DFT results

r2SCAN+rVV10 predicts that an O atom (in C3H8AlO2; bonded to H and Al) of the adsorbed product of the step O-AlMe(OiPr)* + H2O → O-Al(OH)(OiPr)* + CH4 (earlier: AlMe2(OiPr) monomer binds at O-H and loses Me as CH4) on α-cristobalite SiO2(101) with 4.9 Q³ silanols/nm² (coverage 0.61 per nm²) (remark: the product may have lower forms) has an O–H bond length of 0.95 Å, an O–Al bond length of 1.70 Å and a vertical distance above the highest heavy atom of the adsorbate-free surface of 2.0 Å.

r2SCAN+rVV10 predicts that a surface O atom (bonded to H and Al, and to B of the adsorbate; 0.5 Å below the adsorbate-free surface's top heavy atom) beside reacted B2H6 (rearranged) on amorphous Al2O3 with 7.2 OH per nm² (coverage 0.90 per nm²) (remark: one small patch, and a learned potential made the glass; the surface is metastable, as it has a lower form; other products may be lower) has an O–H bond length of 0.96 Å, an O–Al bond length of 1.93 Å and an O–B bond length to the adsorbate of 1.48 Å.